First-principles data

With LAK on r²SCAN geometries, we obtain for an O atom (bonded to 1 Ga and 2 Zn; to 2 Ga and 2 Zn without the defect; 1.70 Å from the defect) at an O vacancy holding one H (charge +1; as H on metal; the missing O was bonded to 1 Ga and 2 Zn; nearest metals Ga at 1.9 Å, Zn at 2.1 Å, Zn at 2.2 Å, Zn at 3.0 Å and Ga at 3.0 Å) in low-density a-InGaZnO4 model with ρ = 5.24 g·cm⁻³ (remark: such values missed their lab check; a learned potential made the glass; includes a lasting rearrangement of the glass; the sign means little, as η is near 1) a ¹⁷O C_Q of 4.10 MHz.